When HfZr4In [P4/mmm] is calculated with DFT-r2SCAN, the volume is 23 Å³ per atom.